Calculated properties

With AM05, we obtain for hexagonal niobium monophosphide in P6₃/mmc (input structure: wurtzite (B4)) an average volume per atom of 19 Å^3/atom.
With DFT-PBEsol, we obtain for rhombohedral Fe₃Co₃Si₂ in R3m ((0001) plane strained biaxially by -4.5%) a computed Eg of 0.0 eV.